First-principles data

reactant complex of the gas-phase reaction RuO4 + SiF(OSiH3)3 → RuO3(OSi(OSiH3)3)F, singlet; second reactant: a molecular model of a fluoride; surface modeled: silica by ωB97M-V//ωB97X-D3(BJ) (remark: not checked against measurements) => enthalpy relative to the separated reactants at 298 K -19.2 kJ/mol
the gas-phase reaction SbCl2(NHMe) → SbCl2 + NHMe by a collision-limit estimate on CCSD(T)//PBE0-D3(BJ) (remark: not checked against measurements) => log10 of an upper bound on the high-pressure rate constant in s⁻¹ at 200 °C -10.0, log10 of an upper bound on the high-pressure rate constant in s⁻¹ at 300 °C -5.0, log10 of an upper bound on the high-pressure rate constant in s⁻¹ at 400 °C -1.5
H/ML-MoS2 at 2.9 H per nm², removal of one surface atom as H2S(g), 1.40 nm² slab cell by rev-vdW-DF2//r²SCAN+rVV10 (remark: not checked against measurements; an upper bound) => removal energy of the most easily removed site found, with surface species providing any ligands -2.01 eV
HfZrO4 (Pc), N substitutional on O adjacent to an O vacancy, ordered alloy, lowest-energy configuration for each charge state by DD-r²SCAN (remark: not checked against measurements) => V_rel (q = +1, EF = VBM) 1.7 Å^3, ΔV_rel (q = +1, EF = EC) 3.8 Å^3, gradient of formation energy against tensile biaxial strain, (001) plane, charge +1, p-type limit (EF at VBM) 33 meV/%, strain sensitivity of the charged-state formation energy at the VBM, q = +1, uniaxial tensile stress along [100], signed per unit tensile strain 10 meV/%
a-InGaZnO4, O atom (neighbours Ga at 1.87 Å (which has 4 O), Ga at 1.92 Å (4 O), In at 2.11 Å (5 O); 2.56 Å from the defect) at an O vacancy (charge +2; the missing O was bonded to 2 In and 2 Ga; nearest metals Ga at 2.2 Å, In at 2.3 Å, Ga at 2.3 Å, In at 2.7 Å and Zn at 3.0 Å) by r²SCAN ΔSCF (remark: not checked against measurements; a learned potential made the glass; includes a lasting rearrangement of the glass; without the cell's charged background, about 0.2 eV higher per unit of positive charge) => core-electron binding energy shift ΔCEBE of O 1s from the O mean in the defect-free film 0.72 eV
gas-phase dissociation PhSH⁺ → C6H5S⁺ (SMILES [S]c1ccccc1) + H, parent molecule: benzenethiol by ωB97M-V//ωB97X-D3(BJ) (remark: not checked against measurements; a ground state's spin is unsure) => E_diss at 0 K 3.60 eV
the gas-phase dissociative ionization e⁻ + SCl → S⁺ + Cl + 2 e⁻ by B2GP-PLYP-D3(BJ)//ωB97X-D3(BJ) (remark: not checked against measurements) => reaction threshold energy from thermochemistry at 0 K 13.05 eV
gas-phase ligand exchange via proton transfer TiF4 + HN(CH3)2 → Ti(N(CH3)2)F3 + HF by r²SCAN-D4//ωB97X-D3(BJ) (remark: the same calculation in ωB97M-V missed its lab check on activation energies; the saddle lies below the separated products) => Δ‡H at 298 K (singlet PES, referenced to separated reactants) 52.0 kJ/mol
β-Si3N4(0001) with 6.0 OH/nm² and 6.0 NH/nm², reaction O-H* + Mo(NMe2)4 → O-Mo(NMe2)3* + HNMe2 (Mo(NMe2)4 = tetrakis(dimethylamido)molybdenum), surface cell area 1.50 nm², p = 10 Pa by transition-state theory on optB88-vdW//r²SCAN+rVV10 (remark: r2SCAN+rVV10 missed its lab check on sticking probabilities; from a constrained structure, not a true saddle; the slab has a lower form; with estimated vibrations) => log₁₀ of the net reaction rate per surface site (s⁻¹) at 150 °C, side reactions ignored 1.4, log₁₀ of the net reaction rate per surface site (s⁻¹) at 250 °C, side reactions ignored 0.4, log₁₀ of the net reaction rate per surface site (s⁻¹) at 350 °C, side reactions ignored -0.3, log₁₀ of the net reaction rate per surface site (s⁻¹) at 450 °C, side reactions ignored -0.8
N on O's site in amorphous In-Ga-Zn oxide (In:Ga:Zn = 4:1:1), at an O site originally bonded to In at 2.05 Å, In at 2.18 Å, In at 2.26 Å, In at 2.46 Å by DFT (r2SCAN) (remark: a learned potential made the glass; not checked against measurements, and a related check on crystals missed; a single hole may be bound too weakly; one site in one model) => effective two-electron correlation energy (U_eff) 0.47 eV
gaseous As4, name: tetraarsenic by ωB97M-V//ωB97X-D3(BJ) => vertical ionisation energy (VIE) 8.75 eV, adiabatic ionisation energy 8.29 eV
amorphous SiO2 with 4.1 OH per nm², MoF6 adsorbed on a full inhibitor layer of acetic acid (bound by AcOH + OH* → C2H3O2* + H2O; 3.4 per nm²), less one molecule per cell,, 1.45 nm² cell, gas at 10 Pa by transition-state theory on HSE06-D3(BJ)//r²SCAN+rVV10 (remark: not checked against measurements; one patch of a glass that a learned potential made; the slab has a lower form; with estimated vibrations) => log10 θ_mol,eq (fractional, non-reactive) at 400 °C -11.3